Simulation summary

LaRuCoB2 (I-4m2, no. 119) by BLYP (remark: doubtful: it includes the strain energy of another functional's geometry) -> formation energy per atom -0.5 eV per atom
BiMnSe3 (P21/m, no. 11) by mBEEF (remark: doubtful: it includes the strain energy of another functional's geometry) -> formation energy per atom -0.3 eV per atom
In3BAs2Sb2 (Cm, no. 8) by MACE-MPA-0+D3(BJ) (machine-learned potential) -> formation energy per atom 0.1 eV per atom
TaW4 (I4/m, no. 87) by HSE (remark: doubtful: it includes the strain energy of another functional's geometry) -> formation energy per atom -0.1 eV per atom